Compound & Case & Theory & Remark & Result \\
\hline
gaseous Sb(OEt)2 & name: diethoxoantimony & G0W0@ωB97X-D3(BJ)//ωB97X-D3(BJ) & not checked against measurements & binding energy of occupied level 19, counted from the highest, with levels of like energy grouped 20.3 eV; binding energy of occupied level 20, counted from the highest, with levels of like energy grouped 20.6 eV; binding energy of occupied level 21, counted from the highest, with levels of like energy grouped 23.9 eV; binding energy of occupied level 22, counted from the highest, with levels of like energy grouped 30.1 eV; binding energy of occupied level 23, counted from the highest, with levels of like energy grouped 30.5 eV \\
gaseous Ru(MeCp)(dmpd) & name: (2,4-dimethylpentadienyl)(methylcyclopentadienyl)ruthenium & G0W0@ωB97X-D3(BJ)//ωB97X-D3(BJ) & not checked against measurements & binding energy of occupied level 19, counted from the highest, with levels of like energy grouped 15.8 eV; binding energy of occupied level 20, counted from the highest, with levels of like energy grouped 16.8 eV; binding energy of occupied level 21, counted from the highest, with levels of like energy grouped 17.6 eV; binding energy of occupied level 22, counted from the highest, with levels of like energy grouped 18.0 eV; binding energy of occupied level 23, counted from the highest, with levels of like energy grouped 18.4 eV; binding energy of occupied level 24, counted from the highest, with levels of like energy grouped 21.5 eV \\